Simulation summary

| Compound | Theory | Binding energy [meV/Å²] | Spacing [Å] | Interface dipole [eV] |
|---|---|---|---|---|
| W₀.₅Mo₀.₅S₂/WSeTe bilayer | r2SCAN+rVV10 | 17.9 | 3.67 | 0.106 |